Calculated properties

Formula, Symmetry, Functional, Result
W3Ni, P4/nmm, r2SCAN, volume 15 Å³/atom
LiGaAl3As3Se2, Imm2, HSE06, calculated band gap 2.3 eV